First-principles data

When Pt₅Au (P6̄2m, No. 189) is calculated with DFT (r2SCAN) (remark: doubtful), the in-plane Drude plasma frequency is 5.930 eV.
We ran hybrid DFT (HSE06) on PdIrGe (P4/nmm, No. 129) (remark: doubtful: it includes the strain energy of another functional's geometry) and found that its E_form is -0.40 eV/atom.
We ran r2SCAN+rVV10 on SnGeO3 (R3) and found that its average electron effective mass is 1.02 mₑ.
We ran r2SCAN+rVV10 on ScIrCoAl (I4̄m2, No. 119) and found that its density of states within about 0.4 eV of the Fermi energy is 0.259 states/eV per atom.
We ran hybrid DFT (HSE06) on LaFe₂Ge₂ (I4/mmm, No. 139) (under uniaxial strain of +1.6% in the [100] direction) and found that its density of states within about 0.2 eV of the Fermi energy is 0.323 states/eV per atom, its energy difference ΔE with respect to the unstrained lattice is 3.073 meV per atom and its σ_uniaxial (tensile > 0) is 3.645 GPa.
When Pb2Mn2S3Te (Pm) is calculated with DFT (r2SCAN), the magnetization M is 0.00 μB per atom.
When AuScS₂ (R3̄m, No. 166) is calculated with DFT (PBEsol) (remark: without LO-TO splitting), the highest-frequency Γ mode without LO–TO splitting is 419 cm^-1.
When Ti₂AgAl₈ (P4/mmm, No. 123) is calculated with PBEsol+DMFT, the long-time d-shell moment in the paramagnet (maximum over sites) is 0.137 Bohr magnetons, the maximum instantaneous local moment of a d shell is 1.658 Bohr magnetons and the quasiparticle mass enhancement 1/Z is 1.101.
When BeCN₂ (I4̄m2, No. 119) ((001) plane strained biaxially by +4.5%) is calculated with PET-OMat-S (machine-learned potential), the energy difference ΔE with respect to the unstrained lattice is 19.59 meV per atom and the mean in-plane stress (negative in compression) is 6.679 GPa.
We ran DFT (r2SCAN) on Rb₂Li₂MgZnSe₄ (C222, No. 21) and found that its ε(0) is 8.9.
We ran hybrid DFT (HSE06) on Ir2In2B (Immm) (at 3 GPa) and found that its theoretical bandgap is 0.00 eV.
We ran DFT (r2SCAN) on InGeTe₂ (R3̄m, No. 166) (uniaxial strain ∥ [11̄00]: +1%, transverse dimensions constant) and found that its density of states within about 0.2 eV of the Fermi energy is 0.396 states/eV per atom, its average Fermi velocity is 7.575 10⁵ m/s, its energy difference ΔE with respect to the unstrained lattice is 0.720 meV per atom and its σ_uniaxial (tensile > 0) is 0.759 GPa.
When Mo2Al3 (Fdd2) is calculated with PET-OMAD-S (machine-learned potential), the bulk modulus is 153 GPa.
We ran hybrid DFT (HSE06) on NbRh7 (Fm-3m) and found that its density of states within about 0.2 eV of the Fermi energy is 0.752 states/eV per atom, its VRH shear modulus G is 167.5 GPa, its modulus of elasticity (Hill average) is 420.6 GPa, its stiffness matrix element C11 is 453.9 GPa, its stiffness matrix element C12 is 203.4 GPa and its stiffness matrix element C44 is 203.4 GPa.
When V4Pd (Fmmm) is calculated with rev-vdW-DF2 (remark: doubtful: it includes the strain energy of another functional's geometry), the E_form is -0.09 eV/atom.
When Rb₂InBiI₆ (R3, No. 146) (at 3 GPa) is calculated with DFT (PBEsol) (remark: without LO-TO splitting), the highest-frequency Γ mode without LO–TO splitting is 133 cm^-1.
When NiNbVO₆ (P1, No. 1) is calculated with BEEF-vdW, the atomic volume is 12.1 Å³ per atom.
We ran MS1 on SrCa₂LaNi (P4/mmm, No. 123) ((100) biaxial strain, ε∥ = -2.25%, ε⊥ = 0) and found that its density of states within about 0.2 eV of the Fermi energy is 0.700 states/eV per atom, its energy difference ΔE with respect to the unstrained lattice is 9.843 meV per atom and its mean in-plane stress (negative in compression) is -1.863 GPa.
When L12 MnPt₃ ((111) plane strained biaxially by +2%) is calculated with OFR2, the density of states within about 0.2 eV of the Fermi energy is 0.785 states/eV per atom, the average Fermi velocity is 4.182 10⁵ m/s, the spin polarisation of the electronic states near the Fermi level is 18.97 %, the largest atomic spin magnetic moment is 3.897 Bohr magnetons, the energy difference ΔE with respect to the unstrained lattice is 13.32 meV per atom and the mean in-plane stress (negative in compression) is 7.342 GPa. Experimentally, unstrained MnPt3 (Cu3Au type, Pm-3m) has an ordered moment of 3.64 μB (for Mn).
We ran hybrid DFT (HSE06) on CaCd₂ZnSe₄ (R3m, No. 160) (at 1 GPa) and found that its frequency of the lowest Γ-point optical mode (negative values denote imaginary frequencies) is 17.83 cm^-1.
When FrCsTiCl₆ (F4̄3m, No. 216) is calculated with r2SCAN+D3(BJ), the E_form is -2.20 eV/atom.
We ran TM on CaNi₂Cd (R3̄m, No. 166) (cell parameters taken from BaNi₂Cd) and found that its theoretical bandgap is 0.00 eV.
When Ir5LiAl4 (P4/mmm) is calculated with DFT (PBEsol), the density of states within about 0.2 eV of the Fermi energy is 0.295 states/eV per atom, the VRH shear modulus G is 127.2 GPa, the modulus of elasticity (Hill average) is 321.2 GPa, the stiffness matrix element C11 is 395.7 GPa, the stiffness matrix element C12 is 138.5 GPa and the stiffness matrix element C13 is 141.9 GPa.
We ran r2SCAN+rVV10 on Sc2Cl2I3Br (P1) (remark: doubtful: it includes the strain energy of another functional's geometry) and found that its E_form is -2.05 eV/atom.